compound  case  theory  remark  result
an O vacancy with added N near the interface of amorphous Al2O3 on amorphous InGaZnO4  1.6 Å into the amorphous InGaZnO4 from interface 2  HSE06  one site in one model; includes a wider rearrangement of the stack; an unsure charge correction; this method missed its lab check  E_t − E_v (+4/+3), a-InGaZnO4 1.09 eV
O interstitial near the amorphous SiO2/amorphous InGaZnO4 interface  1.1 Å from interface 2 in a-InGaZnO4, bonded to 3 In for q = +2 and to 1 Ga + 2 Zn for q = -2  HISS  one site in one model; the defect moves or rebonds away from this site; not converged with the cell's size; the same calculation in HSE06 missed its lab check  E_t − E_v (+2/+1), a-InGaZnO4 1.08 eV; E_t − E_v (0/-2), a-InGaZnO4 2.41 eV